slab model of the monoclinic ZrO2 (-111) surface (P21/c, free-standing, 5 cation layers), with 1 × (2 N in place of 3 O) per side per cell, in-plane cell area 44 Å² by r²SCAN+rVV10 (remark: not checked against measurements) => (d_1,2 − d_bulk)/d_bulk for cation planes numbered from the surface (mean over both sides of the slab) -2.1 %, (d_2,3 − d_bulk)/d_bulk for cation planes numbered from the surface (mean over both sides of the slab) 0.6 %
gas-phase reaction PCl2(OH) → PCl2 + OH by ωB97M(2)//PBE0-D3(BJ) (remark: not checked against measurements) => DH_298 (bond dissociation enthalpy) 410.7 kJ/mol
pristine Ru(0001), inhibitor layer of acetylacetone (enol) (bound by Hacac → C5H7O2* + ½ H2), 1.57 nm² slab cell, inhibitor loading 0.6 molecules/nm² by r²SCAN+rVV10 => electronic work function (eWF) 4.50 eV
wurtzite GaN (No. 186), Ga-on-N antisite (Ga_N), charge +3, spin 1/2, about Cs symmetry, nucleus: N with 4 Ga at 1.85 to 1.97 Å, 3.49 Å from the atom with the most spin, mean of 2 alike by r²SCAN on HSE06 geometries (remark: this charge is never the stable one) => ¹⁴N NQCC 0.69 MHz, N↑ − N↓ in the atom's Voronoi cell 0.033 electrons